DFT results

r²SCAN+U+rVV10 predicts that NiReAsO7 in P-3 has a magnetization M of 0.00 Bohr magnetons per atom.
r2SCAN meta-GGA gives Nb2Mo3Ni7P11S2 in P3m1 a magnetization M of 0.00 Bohr magnetons per atom.
r2SCAN meta-GGA predicts that Cd2TaN3 in Cmc21 has a magnetization M of 0.00 Bohr magnetons per atom.
r²SCAN+rVV10 predicts that SiBAsO6 in P212121 has a magnetization M of 0.00 Bohr magnetons per atom.
r2SCAN meta-GGA gives Li2Mg5N4 in I-42m a magnetization M of 0.00 Bohr magnetons per atom.
r2SCAN meta-GGA predicts that Sc2CoGe6 in Amm2 has a magnetization M of 0.00 Bohr magnetons per atom.
r²SCAN+rVV10 predicts that Y2S3 in Fddd has a magnetization M of 0.00 Bohr magnetons per atom.
r2SCAN meta-GGA gives HgZn2Si3As6 in C2 a magnetization M of 0.00 Bohr magnetons per atom.
r2SCAN meta-GGA gives TiV2C2 in Fddd a magnetization M of 0.00 Bohr magnetons per atom.
r2SCAN meta-GGA gives Zr3CS4 in R-3m a magnetization M of 0.00 Bohr magnetons per atom.
r2SCAN meta-GGA gives HfNiAs in P63/mmc a magnetization M of 0.00 Bohr magnetons per atom.
GGA-PBEsol gives HfNbN2 in P-3m1 a magnetization M of 0.00 Bohr magnetons per atom.
optB86b-vdW predicts that AgAu7(SeO3)8 in P-1 has a magnetization M of 0.00 Bohr magnetons per atom.
r2SCAN meta-GGA gives Zr3In in Cmcm a magnetization M of 0.00 Bohr magnetons per atom.
r²SCAN+rVV10 predicts that Sn(OH)F in P212121 has a magnetization M of 0.00 Bohr magnetons per atom.
r2SCAN meta-GGA predicts that ScMnFe5InSn5 in Cmmm has a magnetization M of 0.02 Bohr magnetons per atom.